Computed values

Interstitial fluorine in monoclinic hafnium dioxide (net charge -1 e) was studied in DFT (PBEsol), where its F–O distance (2nd to 3rd nearest O atoms) equals 2.33 Å, its F–O stretching force constant for the 2nd to 3rd nearest O atoms equals 5.2 eV/Å², its d(F–O) for the 4th nearest O atom equals 2.43 Å, its bond-stretching force constant k between F and its 4th closest O atom equals 4.1 eV/Å², its d(F–O) for the 5th nearest O atom equals 2.45 Å and its bond-stretching force constant k between F and its 5th closest O atom equals 3.5 eV/Å².